According to GGA-PBE, rhombohedral manganese selenide (MnSe) [R-3m] (+2% biaxial strain in the (0001) plane) has a max. atomic spin moment m_s of 4.080 Bohr magnetons, a total energy per atom referenced to zero strain of 4.881 meV per atom and a ⟨σ_∥⟩ (tension positive) of 2.216 GPa.
At the PBE+U level, fresnoite-type V3Tl2O8 shows a max. atomic spin moment m_s of 1.020 Bohr magnetons.
At the PBE+U level, Eu4Co3Ga16 [P4/mmm] shows a max. atomic spin moment m_s of 6.680 Bohr magnetons.
According to r2SCAN meta-GGA, hexagonal K3VGe2O7 [P63/mmc] has a max. atomic spin moment m_s of 1.900 Bohr magnetons.